[TASK on r2SCAN geometries] InGaZnO4 (space group R3m) doped with 3.1×10²¹ cm⁻³ Zr on 25% of the Zn sites, crystal with separate Ga and Zn layers, neutral dopants in a periodic supercell, undoped r2SCAN lattice parameters, without SOC (remark: not checked against measurements; the valence band edge is ill-defined): shift on doping of the fourth-lowest level into which the valence band edge splits = -0.592 eV, spectral weight of the fourth-lowest level into which the valence band edge splits = 32 %, shift on doping of the fifth-lowest level into which the valence band edge splits = 6.221 eV, spectral weight of the fifth-lowest level into which the valence band edge splits = 9.0 %